DFT results

Within DFT-PBEsol, BaSrRu2O6 (Amm2) (uniaxial strain ε = +0.8% along [100]) is found to have a density of states within about 0.2 eV of the Fermi level of 0.650 states/eV per atom, an energy relative to the unstrained cell of 0.572 meV/atom and a uniaxial stress, positive in tension of 2.040 GPa. Within PET-OMat-S (machine-learned potential), CsKF2 (P4/mmm) is found to have a volume of 24.9 Å³/atom.